crystal; system; method; remark; result
amorphous SiO2 with 4.1 OH/nm²; "MoO2Cl2 adsorbed on a full inhibitor layer of benzoic acid (bound by PhCOOH + OH* → C7H5O2* + H2O; 3.4 per nm²), less one molecule per cell,, supercell area 1.45 nm², p_gas = 10 Pa"; transition-state theory on ωB97M-V//r²SCAN+rVV10; "not checked against measurements; one patch of a glass that a learned potential made; the slab has a lower form; with estimated vibrations"; log10 of the equilibrium site occupancy (fraction of sites) by the intact molecule at 400 °C, neglecting reactions -7.1
clean molybdenum (110) surface; "reaction MoO2Cl2 → MoOCl2* + O* at a full inhibitor layer of CF3C2H4SH (bound by CF3C2H4SH → C3H4SF3* + ½ H2; 5.9 per nm²), less one molecule per cell,, 1.54 nm² of surface per supercell"; optB88-vdW//r²SCAN+rVV10; "not checked against measurements; other bonds change too; the inhibitors move aside, over an unknown barrier; the reference layer relaxed to a lower form"; reaction energy from the separated reactants to the adsorbed products -3.10 eV
bare TiN(100); "reaction C4H7O* + H2O → butanal + OH* at a full inhibitor layer of butanal (bound by butanal → C4H7O* + ½ H2; 5.6 per nm²), 1.78 nm² cell, gas at 10 Pa"; transition-state theory on r²SCAN+rVV10; "this method missed its lab check on layers' densities and losses; other bonds change too"; "lg(k_rev/s⁻¹), T = 250 °C 6.4; E_a,des of the gaseous product at 250 °C (Arrhenius) 1.22 eV; log10 of the frequency factor for desorption of the gaseous product in s⁻¹ at 250 °C 20.1; log10 of the desorption rate constant of the gaseous product in s⁻¹ at 250 °C 8.3"
amorphous MoO3 with 4.1 OH per nm² (a model of molybdenum's native oxide), carrying the product of O-H* + Ru(C6H6)(chd) → O-Ru(C6H6)(chd·H)*; reaction Ru(C6H6)(chd·H)* + H2 → RuH(C6H6)* + chd·H2, 1.46 nm² of surface per supercell; rev-vdW-DF2//r²SCAN+rVV10; "not checked against measurements; one patch of a glass that a learned potential made; the precursor's own reaction is doubtful"; "reaction energy from the separated reactants to the adsorbed products 1.16 eV; reaction energy from the separated reactants to the separated products 1.88 eV; overall energy change from isolated reactants to isolated products (with annealing of the surface) 1.53 eV; desorption energy of the gaseous by-product 0.73 eV"
pristine cubic TaN(100), distorted; "reaction [C4H12NSi]* + Ta(NMe2)5 → NMe2* + [C4H12NSi]Ta(NMe2)4* (Ta(NMe2)5 = pentakis(dimethylamido)tantalum) at a full inhibitor layer of bis(dimethylamino)dimethylsilane (bound by SiMe2(NMe2)2 → SiC4H12N* + C2H6N*; 1.3 per nm²), supercell area 1.54 nm², p_gas = 10 Pa"; transition-state theory on rev-vdW-DF2//r²SCAN+rVV10; "not checked against measurements; from a constrained structure, not a true saddle; its electronic state is in doubt; the ideal slab's distortion is peculiar to this cell; with estimated vibrations"; log10(k/s⁻¹) from the adsorbed state at 250 °C -44.7
clean ruthenium (0001) surface; "reaction Ru(tmm)(CO)3 → C7H5O3Ru* + H* (by C-H scission; Ru(tmm)(CO)3 = tricarbonyl(trimethylenemethane)ruthenium) at a full inhibitor layer of butylsilane (bound by SiH3(nBu) → SiC4H10* + H2; 6.3 per nm²), less one molecule per cell,, supercell area 1.57 nm², p_gas = 10 Pa"; transition-state theory on optB88-vdW//r²SCAN+rVV10; "not checked against measurements; from a constrained structure, not a true saddle; the inhibitors move aside, over an unknown barrier; the reference layer relaxed to a lower form; with estimated vibrations"; log10(k/s⁻¹) from the adsorbed state at 250 °C -37.6
OH-covered wurtzite CoO(0001) (5.7 bridging OH/nm²) as a model for the native oxide on Co; "reaction MoO2Cl2 → MoO2Cl* + Cl* at a full inhibitor layer of 3-hexyne (bound by hexyne + H* → C6H11*; 2.8 per nm²), less one molecule per cell,, supercell area 1.40 nm², p_gas = 10 Pa"; transition-state theory on optB88-vdW//r²SCAN+rVV10; "not checked against measurements; a lower path may exist; a surface atom is drawn up, over an unknown barrier; from a constrained structure, not a true saddle; the rate leaves out the wait in a deeper state, so may be far too fast; the reference layer relaxed to a lower form; the top may be a constrained point on the way into the layer; this method nearly closes the oxide's gap; with estimated vibrations"; log10(k/s⁻¹) from the adsorbed state at 400 °C -1.3
a-Si3N4 with 4.3 NH2/nm² and 4.3 NH/nm²; "reaction N-H* + Hf(NMe2)4 → N-Hf(NMe2)3* + HNMe2 (Hf(NMe2)4 = tetrakis(dimethylamido)hafnium) at a full inhibitor layer of 1,2-ethanedithiol (bound by ethanedithiol + NH2* → C2H5S2* + NH3; 3.4 per nm²), supercell area 1.16 nm², p_gas = 10 Pa"; transition-state theory on ωB97M-V//r²SCAN+rVV10; "not checked against measurements; an unconfirmed saddle; its edge-sharing tetrahedra may be unusually reactive; one patch of a glass that a learned potential made; the reference layer relaxed to a lower form; the slab has a lower form; with estimated vibrations"; log10(k/s⁻¹) from the adsorbed state at 250 °C -10.2
amorphous HfO2 with 6.7 OH/nm²; "reaction C2H6ClOSi* + H* → C2H7ClOSi at a full inhibitor layer of dichlorodimethylsilane (bound by SiMe2Cl2 + H* → SiC2H6Cl* + HCl; 3.3 per nm²), 1.19 nm² of surface per supercell"; transition-state theory on optB88-vdW//r²SCAN+rVV10; "r2SCAN+rVV10 missed its lab check on layers' densities and losses; one patch of a glass that a learned potential made; the saddle may be that of another motion"; "Arrhenius activation energy of the forward reaction at 250 °C 0.58 eV; log10 of the forward rate constant in s⁻¹ at 250 °C 8.3; lg(k_rev/s⁻¹), T = 250 °C 11.4"
dimerized Si(100)-(2×1) slab bearing one NH2 per dimer along one side of the row and one H per dimer along the other; reaction Si-H* + MoO2Cl2 → Si-(MoO2Cl2·H)*, 1.18 nm² of surface per supercell; r²SCAN+rVV10; not checked against measurements; reaction energy from the separated reactants to the adsorbed products -1.35 eV
clean tungsten (110) surface; "bis(cyclopentadienyl)dihydridomolybdenum adsorbed on a full inhibitor layer of butanethiol (bound by BuSH → C4H9S* + ½ H2; 6.1 per nm²), 1.48 nm² of surface per supercell"; transition-state theory on optB88-vdW//r²SCAN+rVV10; "not checked against measurements; with estimated vibrations"; log10(k_des/s⁻¹) for molecular desorption at 150 °C 12.5
clean platinum (111) surface; "H2O adsorbed on a full inhibitor layer of butylphosphonic acid (bound by BuPO3H2 → PC4H10O3* + ½ H2; 4.8 per nm²), 1.67 nm² of surface per supercell"; optB88-vdW//r²SCAN+rVV10; r2SCAN+rVV10 missed its lab check on layers' densities and losses; adsorption energy of the intact molecule, negative when bound -0.37 eV
adsorbate-free (111) surface of CoSi2 whose outermost trilayer is Si-Co-Si; "reaction C5H14NSi* → CH3* + C4H11NSi* at a full inhibitor layer of (dimethylamino)trimethylsilane (bound by SiMe3(NMe2) → SiC5H14N* + H*; 2.7 per nm²), 1.10 nm² of surface per supercell"; transition-state theory on r²SCAN+rVV10; "this method missed its lab check on layers' densities and losses; with estimated vibrations"; "Arrhenius activation energy of the forward reaction at 250 °C 2.47 eV; log10 of the forward pre-exponential factor (in s⁻¹) at 250 °C 12.9; log10 of the forward rate constant in s⁻¹ at 250 °C -10.9"
Cu2O(100) with 5.6 bridging OH per nm² (a model of copper's native oxide), carrying the product of O-H* + Mo(NtBu)2(NMe2)2 → O-Mo(NtBu)2(NMe2)* + HNMe2; reaction Mo(NtBu)2(NMe2)* + H2 → MoH(NtBu)(NHtBu)(NMe2)*, supercell area 1.43 nm², p_gas = 10 Pa; transition-state theory on optB88-vdW//r²SCAN+rVV10; "not checked against measurements; a higher saddle may lie on the way; with estimated vibrations"; log10(k/s⁻¹) from the adsorbed state at 250 °C 2.4
bare Co(0001); reaction RuCp2 → Ru(C5H5)* + C5H5* (RuCp2 = bis(cyclopentadienyl)ruthenium), 0.84 nm² cell; optB88-vdW//r²SCAN+rVV10; not checked against measurements; reaction energy from the separated reactants to the adsorbed products -1.93 eV
TiN(111), with a full layer of NH in the places of the next N versus methylated amorphous SiO2 (a model of SiOCH), with 2.8 Si-CH3 and 1.4 OH per nm²; initial uptake of tricarbonyl(2,3-dimethylbutadiene)ruthenium with no inhibitor, at 10 Pa precursor; transition-state theory on r²SCAN+rVV10 (no better than guessing on published processes); "this method missed its lab check on sticking probabilities; first steps on ideal surfaces, not a film's selectivity; one patch of a glass that a learned potential made; the limits are for a further step that takes 1 s or no time; the slab may have a lower form; this approach missed its lab check on selectivity; uptake on NH-covered TiN may be too low; uptake on SiOCH may be too low"; "lower limit of log10 of the uptake rate on NH-covered TiN over that on SiOCH (150 °C) -10.1; lower limit of log10 of the uptake rate on NH-covered TiN over that on SiOCH (250 °C) -10.2; lower limit of log10 of the uptake rate on NH-covered TiN over that on SiOCH (350 °C) -10.2; upper limit of log10 of the uptake rate on NH-covered TiN over that on SiOCH (150 °C) -3.0; upper limit of log10 of the uptake rate on NH-covered TiN over that on SiOCH (250 °C) -0.3; upper limit of log10 of the uptake rate on NH-covered TiN over that on SiOCH (350 °C) 1.5"
amorphous Ta2O5 with 4.7 OH per nm², carrying the product of O-H* + Ru(acac)3 → O-Ru(acac)2* + Hacac; reaction Ru(acac)2* + H2 → RuH(acac)* + Hacac, 1.27 nm² cell; HSE06-D3(BJ)//r²SCAN+rVV10; "not checked against measurements; one patch of a glass that a learned potential made; the slab has a lower form"; desorption energy of the gaseous by-product 0.50 eV
bare Cu(111); TiI4 adsorbed, 0.88 nm² cell; r²SCAN+rVV10; -; "shortest adsorbate–surface Ti–Cu distance (Ti of the adsorbate, Cu of the surface) 2.45 angstrom; shortest adsorbate–surface I–Cu distance (I of the adsorbate, Cu of the surface) 2.67 angstrom; adsorption-induced elongation of the molecule's longest-stretched Ti-I bond 16 %; net QTAIM (Bader) charge of the adsorbed species -0.41 e"
Si0.5Ge0.5(100) surface with each dimer's Si bearing OH and its Ge bearing H, on alternate sides of the dimer row; "HfCl4 adsorbed on a full inhibitor layer of (dimethylamino)trimethylsilane (bound by SiMe3(NMe2) + H* → SiC3H9* + C2H7N; 3.3 per nm²), 1.22 nm² of surface per supercell"; transition-state theory on optB88-vdW//r²SCAN+rVV10; "not checked against measurements; one random arrangement of the alloy; with estimated vibrations"; "log10(k_des/s⁻¹) for molecular desorption at 150 °C 12.2; log10(k_des/s⁻¹) for molecular desorption at 250 °C 13.0"
hydroxylated rutile SnO2(110), with 4.7 terminal OH and 4.7 bridging OH per nm²; "reaction O-H* + MoO2Cl2 → O-MoO2Cl* + HCl at a full inhibitor layer of (dimethylamino)trimethylsilane (bound by SiMe3(NMe2) + H* → SiC3H9* + C2H7N; 2.3 per nm²), 1.29 nm² cell, gas at 10 Pa"; transition-state theory on rev-vdW-DF2//r²SCAN+rVV10; "not checked against measurements; from a constrained structure, not a true saddle; sensitive to the slab's thickness; the products lie above the transition state; with estimated vibrations"; "Arrhenius activation energy E_a with the adsorbed state as initial state, T = 400 °C 0.75 eV; log10(k/s⁻¹) from the adsorbed state at 400 °C 6.8; log10 of the reaction probability per surface collision at 400 °C -10.1"
amorphous Al2O3 with 7.2 OH per nm²; "reaction O-[C5H10F3Si]* + MoO2Cl2 → O-MoOCl2(O[C5H10F3Si])* at a full inhibitor layer of (dimethylamino)dimethyl(3,3,3-trifluoropropyl)silane (bound by SiMe2(C2H4CF3)(NMe2) + H* → SiC5H10F3* + C2H7N; 1.8 per nm²), 1.11 nm² cell, gas at 10 Pa"; transition-state theory on rev-vdW-DF2//r²SCAN+rVV10; "not checked against measurements; one patch of a glass that a learned potential made; the product can fall back, so it assumes a further step that takes 1 s; the slab has a lower form; with estimated vibrations"; "log10 of the net turnover frequency in s⁻¹ at 250 °C, neglecting competing reactions -11.5; log10 of the net turnover frequency in s⁻¹ at 400 °C, neglecting competing reactions -12.3; log10 of the net turnover frequency in s⁻¹ at 550 °C, neglecting competing reactions -12.8"
clean C54-TiSi2(001); "reaction MoO2Cl2 → MoO2Cl* + Cl* at a full inhibitor layer of butylphosphonic acid (bound by BuPO3H2 → PC4H10O3* + H*; 3.8 per nm²), less one molecule per cell,, supercell area 1.57 nm², p_gas = 10 Pa"; transition-state theory on rev-vdW-DF2//r²SCAN+rVV10; "not checked against measurements; from a constrained structure, not a true saddle; no saddle was found; the slab has a lower form; with estimated vibrations"; "log10 of the net turnover frequency in s⁻¹ at 250 °C, neglecting competing reactions 4.2; log10 of the net turnover frequency in s⁻¹ at 400 °C, neglecting competing reactions 4.2; log10 of the net turnover frequency in s⁻¹ at 550 °C, neglecting competing reactions 4.1"
hydroxylated m-ZrO2(-111) with 4.5 bridging OH/nm²; reaction O-H* + Ru(cymene)(chd) → O-Ru(chd)(cymene·H)* (Ru(cymene)(chd) = (1,3-cyclohexadiene)(p-cymene)ruthenium), 1.33 nm² of surface per supercell; rev-vdW-DF2//r²SCAN+rVV10; "r2SCAN+rVV10 missed its lab check on barriers; a lower path may exist"; "E_TS − E_IS, with the adsorbed state as initial state (IS) 1.60 eV; apparent activation energy relative to the separated reactants 0.65 eV"
Si0.5Ge0.5(100)-(2×1):Cl with one Cl bonded to each dimer atom versus amorphous SiO2 with 4.1 OH per square nanometre; initial uptake of SiH3Cl with no inhibitor, at 10 Pa precursor; transition-state theory on r²SCAN+rVV10 (no better than guessing on published processes); "this method missed its lab check on sticking probabilities; first steps on ideal surfaces, not a film's selectivity; one patch of a glass that a learned potential made; the limits are for a further step that takes 1 s or no time; the slab has a lower form; this approach missed its lab check on selectivity; uptake on Cl-terminated SiGe may be too low"; "lower bound on log10 S at 400 °C (S being the uptake rate on Cl-terminated SiGe divided by that on SiO2) -18.3; lower bound on log10 S at 500 °C (S being the uptake rate on Cl-terminated SiGe divided by that on SiO2) -17.7; lower bound on log10 S at 600 °C (S being the uptake rate on Cl-terminated SiGe divided by that on SiO2) -17.2; upper bound on log10 of the uptake rate ratio of Cl-terminated SiGe to SiO2 at 400 °C -5.6; upper bound on log10 of the uptake rate ratio of Cl-terminated SiGe to SiO2 at 500 °C -4.9; upper bound on log10 of the uptake rate ratio of Cl-terminated SiGe to SiO2 at 600 °C -4.3"